Task: estimate the LAK on r2SCAN geometries result for an O atom (bonded to 1 In, 2 Ga and 1 Zn at 1.90 to 2.27 Å) in a-InGaZnO<sub>4</sub> model prepared by cooling at 270 K/ps (defect-free, melt-quenched sample 7) (remark: such values missed their lab check; a learned potential made the glass; the sign means little, as η is near 1).
Answer: quadrupole coupling C_Q of ¹⁷O -1.99 MHz